Computed values

compound	symmetry	functional	extinction coefficient κ of the film at a wavelength of 248 nm	n (film, λ = 248 nm)
RuOs2B6	Pmmn	r²SCAN, with independent particles	2.41	3.08
CaCu3O4	Pm-3n	r²SCAN+U with the gap of HSE06, with independent particles	0.74	2.21
NbVO5	C2	r²SCAN+U with the gap of HSE06, with independent particles	1.32	2.83
Sr4LaBiTe4	I4/m	r²SCAN with the gap of HSE06, with independent particles	1.38	2.60
Li2SnMoO6	R3	r²SCAN+U with the gap of HSE06, with independent particles	1.85	2.34
LiCuO2	P2_1/c	r²SCAN+U with the gap of HSE06, with independent particles	2.37	1.01
LiZnTiVN4	Pc	r²SCAN with the gap of HSE06, with independent particles	1.36	2.70
Ti4V2O13	C2/c	r²SCAN+rVV10 with the gap of HSE06, with independent particles	1.74	2.94
NiPtO3	R-3	r²SCAN+U with the gap of HSE06, with independent particles	1.20	3.03
Ti3SnC2 MAX phase	P63/mmc	r²SCAN, with independent particles	2.63	2.05
SrTi2SnO6	Fm-3m	r²SCAN with the gap of HSE06, with independent particles	1.47	3.27
Li2CdSiTe4	I-4	r²SCAN with the gap of HSE06, with independent particles	1.76	2.57